Simulation summary

## 4H-carborundum, Mg–Si defect pair (Mg$_{Si}$–Si$_{C}$), 4H polytype, charge +3, spin 1/2, on the quasi-cubic site of C and the quasi-cubic site of Si, about Cs symmetry, nucleus: C with 4 Si at 1.91 to 1.93 Å and 1 Mg at 2.52 Å, 1.91 Å from the atom with the most spin, mean of 2 alike
HSE results
¹³C hyperfine A-tensor eigenvalue closest to zero: 14.4 MHz
A(¹³C) principal value (second largest in magnitude): 14.7 MHz
largest-magnitude principal value of the ¹³C hyperfine tensor: 24.9 MHz
core-polarization correction to the ¹³C Fermi-contact hyperfine coupling: -2.95 MHz